Simulation summary

PBEsol gives the band of the O-H stretch of OH bonded to Hf (the 2nd highest in wavenumber of 3 such; one mode per cell) at the reacting site before the step Hf-O-H* + AlMe3 → Hf-O-AlMe2* + CH4 (earlier: HfCl4 binds at O-H and loses Cl as HCl, then H2O replaces the grafted group's Cl with OH, releasing HCl (three times)) on Q³ α-cristobalite SiO2(101) surface (4.9 SiOH nm⁻²) (simulation cell of 1.6 nm²) (remark: not checked against measurements; rough, from few k-points) an in-plane infrared intensity Ix + Iy per cell of 140 km/mol.